{"formula": "solid Bi(C3HF6O)3(py)2 (C3HF6O has SMILES [O-]C(C(F)(F)F)C(F)(F)F)", "case": "molecular crystal, space group P32, 3 formula units per primitive cell", "xc": "rev-vdW-DF2", "mean Bi–O bond distance [Å]": 2.196, "mean Bi–N bond distance [Å]": 2.602, "minimum intermolecular O–H distance [Å]": 2.30, "minimum intermolecular F–H distance [Å]": 2.40, "minimum intermolecular C–H distance [Å]": 2.74, "minimum intermolecular Bi–F distance [Å]": 3.44}